At the r2SCAN+rVV10 level, a freestanding (101)-oriented nonpolar Pbcn Hf0.5Zr0.5O2 thin film with a thickness of 8 cation layers (indexed with a = 4.9 Å, b = 5.7 Å, c = 5.2 Å, alternating Hf/Zr layers, no adsorbates) (remark: not checked against measurements; it may have no barrier to the lower form; only metastable; the k-mesh can miss a band edge) shows an electron affinity (EA) from the bulk conduction band minimum, higher-vacuum-level face of 2.09 eV and a bulk-based EA of the surface with the lower E_vac of 1.17 eV.
At the one-shot HSE06 on r2SCAN+rVV10 orbitals and geometries level, a free-standing rutile (P42/mnm) TiO2(110) slab with 4 cation layers (2×1 cell, with 1 × (O replaced by 2 F) on each face per 38 Å² cell) (remark: not checked against measurements; one-shot gaps come out too wide in this compound; the k-mesh can miss a band edge) shows an electron affinity E_vac − EC (avg. of both sides) of 4.91 eV and a calculated band-gap energy (counting any surface states) of 4.09 eV.
At the HSE06 on r2SCAN+rVV10 geometries level, a free-standing (101) slab of polar orthorhombic (Pca21) HfO2 with 6 cation layers (polar c axis, bare surfaces) (remark: not checked against measurements; it may have no barrier to the lower form; only metastable; the k-mesh can miss a band edge) shows an EA (bulk band edge, positive polar face) of 0.27 eV and an E_vac − E_CBM(bulk) at the negative polar face of 2.48 eV.
At the r2SCAN+rVV10 level, the 2-cation-layer free-standing (100) slab of C2/m θ-Al2O3 (indices based on a 11.8 × 2.9 × 5.6 Å unit cell, bare surfaces) (remark: not checked against measurements; the k-mesh can miss a band edge) shows an electron affinity from the bulk CBM, averaged over both surfaces of 1.54 eV.
According to HSE06 on r2SCAN+rVV10 geometries, a substrate-free ZrO2 film 6 cation layers thick, cut parallel to the (-101) plane of the monoclinic P21/c crystal (before adsorption) (remark: not checked against measurements; the k-mesh can miss a band edge) has an electron affinity from the bulk CBM, averaged over both surfaces of 2.21 eV.
At the one-shot HSE06 on r2SCAN+rVV10 orbitals and geometries level, a free-standing rock-salt (Fm-3m) MgO(100) slab with 5 cation layers (before adsorption) (remark: not checked against measurements; the k-mesh can miss a band edge) shows an electron affinity from the bulk CBM, averaged over both surfaces of -0.36 eV.
According to r2SCAN+rVV10, a free-standing rutile (P42/mnm) GeO2(110) slab with 4 cation layers (in-plane lattice: relaxed, reference area: as cut, surfaces: bare) (remark: not checked against measurements; the k-mesh can miss a band edge) has an electron affinity from the bulk CBM, averaged over both surfaces of 6.13 eV.
According to r2SCAN+rVV10, an unsupported (11-20) nanosheet of 10 cation layers taken from the wurtzite polymorph of GaN (P6_3mc) (both in-plane lattice parameters strained by -2%, bare faces) (remark: not checked against measurements; the k-mesh can miss a band edge) has an electron affinity from the bulk CBM, averaged over both surfaces of 3.55 eV.